We ran HSE06 hybrid DFT on Si on As's site next to a vacancy of Ga in zinc-blende GaAs [F-43m] (charge -1, spin 1/2, about Cs symmetry, nucleus: As with 3 Ga at 2.46 Å, with the most spin) (remark: this charge is never the stable one; the isotropic part lacks core polarization; in a test radical the isotropic part was over 25% off the all-electron value) and found that its smallest-magnitude principal value of the ⁷⁵As hyperfine tensor is 116 MHz, its intermediate-magnitude principal value of the ⁷⁵As hyperfine tensor is 118 MHz and its ⁷⁵As A-tensor principal value A3 (ordered by increasing magnitude) is 696 MHz.